{"formula": "BaSrTiO4", "sg": "I4mm", "experiment": "BaSrTiO4 (phase not stated): formation enthalpy = -2276.1 kJ/mol", "xc": "r2SCAN", "formation energy [eV per atom]": -3.29}